{"formula": "BaCuCrTe₃ (010)", "sg": "P2₁/m", "case": "d_slab = 6.3 Å", "xc": "HISS", "remark": "doubtful: the k-points may have missed a band edge, or a crossing of bands", "E_vac − E_CBM [eV]": 3.90}
{"formula": "Al5As3Sb2", "sg": "Cm", "case": "(010) surface, 6.2 Å film", "xc": "PBEsol+D3", "E_vac − E_CBM [eV]": 4.96}
{"formula": "Mg2NiBr6", "sg": "C2/m", "case": "sheet, 2 layers", "xc": "r2SCAN+rVV10", "E_vac − E_CBM [eV]": 4.95}
{"formula": "Sn₂PtS₄Se₂", "case": "freestanding sheet", "xc": "r2SCAN+SOC", "remark": "doubtful", "E_vac − E_CBM [eV]": 4.88}